Simulation summary

Mn3PdF8 [P2, No. 3] by r²SCAN+U => ΔH_f -2.57 eV/atom
ReSi18N30H11 [P1, No. 1], start: r²SCAN by derived from DFT (r²SCAN) => energy gap E_g of the r²SCAN calculation used as input to G₀W₀ 0.90 eV
FeGa2Sn [Pm, No. 6] by r²SCAN => ΔH_f 0.00 eV/atom
Fe6Pd [P-3m1] by r²SCAN => magnetic moment 2.51 μ_B/atom